Calculated properties

crystal	case	method	remark	enthalpy of reaction at 298 K [eV]
reaction Rh(MeCp)(chd)(g) + 33/2 H2(g) → Rh(s) + 12 CH4(g)	chd: 1,3-cyclohexadiene	ωB97M-V with measured sublimation enthalpies	this method missed its lab check	-12.43
the reaction Mo(acac)3(g) + 9 O2(g) → Mo(s) + 9 CO2(g) + 6 CO(g) + 21/2 H2(g)	acac: acetylacetonate	ωB97M-V with measured sublimation enthalpies	this method missed its lab check	-29.85
reaction Ir(EtCp)(CO)2(g) + 1/2 H2O2(g) → Ir(s) + cyclo[C(CHCH3)CHCHCHCH](g) + 2 CO(g) + H2O(g)	-	ωB97M(2) with measured sublimation enthalpies	the same calculation in ωB97M-V missed its lab check	0.95
reaction RuCp2(g) + 20 N2O(g) → Ru(s) + 10 CO2(g) + 5 H2(g) + 20 N2(g)	-	CCSD(T) with measured sublimation enthalpies	-	-60.76